- monoclinic Mo2 Nb2 Ta1 W4 (C2/m): r2SCAN+D3(BJ) (remark: doubtful: it includes the strain energy of another functional's geometry) energy of mixing from Nb2TaW6 and Nb2TaMo6 in the C2/m structure -0.214 meV/atom